potassium calcium fluoride (KCaF3) (space group Pnma, #62) / r2SCAN / formation energy: -3.72 eV/atom
Fe4Na3As2P2 (space group I4/mmm, #139) / r2SCAN / formation energy: -0.38 eV/atom
Li3Fe2O5 (space group C2/m) / r²SCAN+U / formation energy: -1.87 eV/atom
Pb2RbClF4 (space group P4/mmm, #123) / HSEsol / formation energy: -2.29 eV/atom